DFT results

* SiMe3F adsorbed on bare monoclinic ZrO2(-111), associative (non-dissociative) adsorption at 0.75 nm⁻²: r2SCAN+rVV10 (remark: at best metastable, as a reacted form is lower in r2SCAN+rVV10) surface distortion energy 0.17 eV, adsorbate preparation energy 0.09 eV, interaction energy of the deformed adsorbate and surface -1.31 eV, dispersion component of the adsorption energy from the nonlocal correlation functional -0.41 eV
* N₂H₄ on bare C-type (bixbyite) Y₂O₃(111), associative (non-dissociative) adsorption at 0.52 nm⁻²: r2SCAN+rVV10 surface distortion energy 0.13 eV, adsorbate preparation energy 0.10 eV, interaction energy of the deformed adsorbate and surface -1.75 eV, dispersion component of the adsorption energy from the nonlocal correlation functional -0.20 eV, ΔZPE of adsorption 0.07 eV, maximum harmonic frequency of the adsorbate 3513 cm⁻¹